Calculated properties

| Compound | Space group | Case | Functional | Result |
|---|---|---|---|---|
| Ti$_3$Ir$_2$In$_3$ | P$\bar{6}$2m | recoil-free γ-ray resonance absorption by iridium-193 | r²SCAN | isomer shift against Ir metal (Ir) 1.40 mm/s |
| ZrNiIr$_2$ | P4/mmm | recoil-free γ-ray resonance absorption by iridium-193 | r²SCAN | isomer shift against Ir metal (Ir) 0.88 mm/s |
| Ir$_2$PdZn$_4$ | I4/mmm | recoil-free γ-ray resonance absorption by iridium-193 | r²SCAN | isomer shift against Ir metal (Ir) -0.86 mm/s |
| CaScIrO$_6$ | P$\bar{3}$1c | recoil-free γ-ray resonance absorption by iridium-193 | r²SCAN | isomer shift against Ir metal (Ir) 1.59 mm/s |
| Ti$_2$RhIr | Cmmm | recoil-free γ-ray resonance absorption by iridium-193 | r²SCAN | isomer shift against Ir metal (Ir) 1.55 mm/s |
| Rh$_5$IrZn$_6$ | Cmmm | recoil-free γ-ray resonance absorption by iridium-193 | r²SCAN | isomer shift against Ir metal (Ir) -1.01 mm/s |
| Ba2Sr6IrPt | Fm-3m | 193Ir Mössbauer spectrum | r²SCAN | isomer shift against Ir metal (Ir) 2.47 mm/s; quadrupole splitting (Ir) 0.00 mm/s |
| Tb$_3$Ir$_4$Ge$_{13}$ | Pm$\bar{3}$n | recoil-free γ-ray resonance absorption by iridium-193 | r²SCAN | isomer shift against Ir metal (Ir) -0.08 mm/s |
| FeRuIrGe | F$\bar{4}$3m | recoil-free γ-ray resonance absorption by iridium-193 | r²SCAN | isomer shift against Ir metal (Ir) -0.82 mm/s; quadrupole splitting (Ir) 0.00 mm/s |
| Zr$_2$IrSi | Amm2 | recoil-free γ-ray resonance absorption by iridium-193 | r²SCAN | isomer shift against Ir metal (Ir) 2.10 mm/s |
| V$_6$IrGe | Pm$\bar{3}$ | recoil-free γ-ray resonance absorption by iridium-193 | r²SCAN | isomer shift against Ir metal (Ir) 2.44 mm/s; quadrupole splitting (Ir) 0.00 mm/s |
| Hf$_2$Ta$_2$Ir | I4/mmm | recoil-free γ-ray resonance absorption by iridium-193 | r²SCAN | isomer shift against Ir metal (Ir) 1.27 mm/s |
| K$_2$Tl$_2$IrO$_6$ | C2/m | recoil-free γ-ray resonance absorption by iridium-193 | r²SCAN | isomer shift against Ir metal (Ir) -0.25 mm/s |
| TaFeIrGa | F-43m | 193Ir Mössbauer spectrum | r²SCAN | isomer shift against Ir metal (Ir) 0.82 mm/s |
| TiIr | Cmcm | recoil-free γ-ray resonance absorption by iridium-193 | r²SCAN | isomer shift against Ir metal (Ir) 1.26 mm/s |
| Ca$_2$Ir$_2$Ga$_3$ | C2/m | recoil-free γ-ray resonance absorption by iridium-193 | r²SCAN | isomer shift against Ir metal (Ir) 0.45 mm/s |
| CoIrAl$_2$ | P4/mmm | recoil-free γ-ray resonance absorption by iridium-193 | r²SCAN | isomer shift against Ir metal (Ir) -0.29 mm/s |
| La2IrCu | Amm2 | 193Ir Mössbauer spectrum | r²SCAN | isomer shift against Ir metal (Ir) 2.27 mm/s |
| Mn$_2$CoIr | I$\bar{4}$m2 | recoil-free γ-ray resonance absorption by iridium-193 | r²SCAN | isomer shift against Ir metal (Ir) 1.09 mm/s |
| Li$_4$TiIrO$_6$ | C2 | recoil-free γ-ray resonance absorption by iridium-193 | r²SCAN | isomer shift against Ir metal (Ir) -0.99 mm/s |
| CaEu$_2$IrO$_6$ | P2$_1$/c | recoil-free γ-ray resonance absorption by iridium-193 | r²SCAN | isomer shift against Ir metal (Ir) -0.35 mm/s |
| ScCoIrB$_2$ | I$\bar{4}$m2 | recoil-free γ-ray resonance absorption by iridium-193 | r²SCAN | isomer shift against Ir metal (Ir) 1.27 mm/s |
| cubic potassium hexabromoiridate(IV) | - | recoil-free γ-ray resonance absorption by iridium-193 | r2SCAN+rVV10 | isomer shift against Ir metal (Ir) -1.20 mm/s; quadrupole splitting (Ir) 0.00 mm/s |
| La$_3$Ir$_2$Ga$_4$ | C2/m | recoil-free γ-ray resonance absorption by iridium-193 | r²SCAN | isomer shift against Ir metal (Ir) 0.37 mm/s |